Calculated properties

Calculations on Zn substituting for Co (site 1 of 6) in CoPd (space group P3m1) (16.7% Zn) with r2SCAN yield an average DOS within approximately ±0.4 eV of the Fermi level of 0.840 states/eV per atom, a spin polarization near EF of -53.83 %, a total magnetization of the cell of 11.43 μ_B and a largest on-site spin moment of 2.125 μ_B.
With AM05, we obtain for monoclinic Rh3Pt4Pd (space group #12) an average DOS within approximately ±0.4 eV of the Fermi level of 1.627 states/eV per atom.
Calculations on the point defect Li_{Ir} in hexagonal IrAl3 (space group #194) (5.56% Li) with HSE06 yield an average DOS within approximately ±0.4 eV of the Fermi level of 0.168 states/eV per atom.
With PBEsol, we obtain for the point defect Cl_{O} in cubic Zr3Al2O (space group #213) (1 in 4) an average DOS within approximately ±0.4 eV of the Fermi level of 0.477 states/eV per atom.
With LDA, we obtain for SrRh6Sb3As (space group P-6m2) an average DOS within approximately ±0.4 eV of the Fermi level of 0.479 states/eV per atom.
Calculations on orthorhombic CaYZn4 (space group #71) with PBEsol yield an average DOS within approximately ±0.4 eV of the Fermi level of 0.623 states/eV per atom.
With SOGGA, we obtain for the neutral point defect Va_{Sc} (site 1 of 3) in tetragonal Mg4Sc5Au (space group #123) (40-atom cell) an average DOS within approximately ±0.4 eV of the Fermi level of 1.091 states/eV per atom.
With r2SCAN+rVV10, we obtain for orthorhombic TaNiTe2 (space group #53) an average DOS within approximately ±0.4 eV of the Fermi level of 0.433 states/eV per atom.
Calculations on rhombohedral Pt6Zn8Al (space group #148) with PBEsol yield an average DOS within approximately ±0.4 eV of the Fermi level of 0.377 states/eV per atom, a Voigt–Reuss–Hill shear modulus of 33.37 GPa, a Hill Young's modulus EH of 93.13 GPa, a single-crystal elastic constant C11 of 199.0 GPa, a single-crystal elastic constant C12 of 122.9 GPa and a single-crystal elastic constant C13 of 107.9 GPa.
With AM05, we obtain for orthorhombic Sc2Mn3Zn2Cd2 (space group #42) an average DOS within approximately ±0.4 eV of the Fermi level of 0.837 states/eV per atom.
Calculations on orthorhombic TaNbGe (space group #62) with PBEsol yield an average DOS within approximately ±0.4 eV of the Fermi level of 0.396 states/eV per atom.
Calculations on the point defect Pb_{In} (site 1 of 2) in trigonal Sr9In3O2 (space group #147) (1 in 9) with r2SCAN yield an average DOS within approximately ±0.4 eV of the Fermi level of 0.732 states/eV per atom.
With PBEsol, we obtain for the point defect Fe_{Cu} in tetragonal SrCuO2 (1 in 8) an average DOS within approximately ±0.4 eV of the Fermi level of 0.195 states/eV per atom, a spin polarization near EF of -6.84 %, a total magnetization of the cell of 3.466 μ_B and a largest on-site spin moment of 2.547 μ_B.
Calculations on tetragonal ScRuAl5 (space group #123) with r2SCAN yield an average DOS within approximately ±0.4 eV of the Fermi level of 0.354 states/eV per atom.
Calculations on Mg substituting for Ca (15-fold site) in Ca2Ni12P7 (space group P-6) (1 in 4) with HSE06 yield an average DOS within approximately ±0.4 eV of the Fermi level of 0.384 states/eV per atom.
Calculations on the neutral point defect Va_{Pt} (12-fold site) in monoclinic Ca3Pt6PdB2 (space group #12) (36-atom cell) with r2SCAN-L yield an average DOS within approximately ±0.4 eV of the Fermi level of 0.276 states/eV per atom.
Calculations on triclinic CoNiAl12 (space group #2) with MS2 yield an average DOS within approximately ±0.4 eV of the Fermi level of 0.386 states/eV per atom.
Calculations on tetragonal PtCu6Zn (space group #123) with BEEF-vdW yield an average DOS within approximately ±0.4 eV of the Fermi level of 0.286 states/eV per atom.
With HSE06, we obtain for the point defect Hf_{Ti} in tetragonal TiNb2Ga4 (space group #139) (1 in 4) an average DOS within approximately ±0.4 eV of the Fermi level of 0.265 states/eV per atom.
Calculations on monoclinic Ba5CaSi12 (space group #8) (close pair) with PBEsol yield an average DOS within approximately ±0.4 eV of the Fermi level of 0.496 states/eV per atom.
With HSE06, we obtain for the neutral point defect Ta_{Mo} in triclinic Ta7Mo (space group #2) (32-atom cell) an average DOS within approximately ±0.4 eV of the Fermi level of 0.992 states/eV per atom.
Calculations on a neutral Mo-on-Si antisite (next to 10 Mo) in Mo10Si5P (space group C2) (32-atom cell) with r2SCAN yield an average DOS within approximately ±0.4 eV of the Fermi level of 0.644 states/eV per atom.
Calculations on Sc substituting for Hf in Hf2Ge (space group I4/mcm) (1 in 16) with HSE12s yield an average DOS within approximately ±0.4 eV of the Fermi level of 0.362 states/eV per atom.
With r2SCAN, we obtain for monoclinic BaSrLaO3 (space group #15) an average DOS within approximately ±0.4 eV of the Fermi level of 0.265 states/eV per atom and a Ba2LaO3–Sr2LaO3 mixing energy (Immm endmembers as reference) of 7.280 meV atom⁻¹.